Simulation summary

| Formula | Symmetry | System | Method | d_min(Mn–As), q = 0 [angstrom] | Displacement of Mn from the lattice site in charge state 0 [angstrom] | d_min(Mn–As), q = -1 [angstrom] | Displacement of Mn from the lattice site in charge state -1 [angstrom] |
|---|---|---|---|---|---|---|---|
| Al4Sb3As | P-43m | Mn substitutional on Al (MnAl), an ordered alloy | r2SCAN+rVV10 | 2.49 | 0.14 | 2.52 | 0.10 |